Calculated properties

The (10-10) surface plane of Ag1 Cu1 F6 (R-3, no. 148) (6.1 Å film) was studied in r2SCAN+rVV10 (remark: doubtful: it includes the strain energy of another functional's geometry), where its surface formation energy equals 0.8 J m⁻².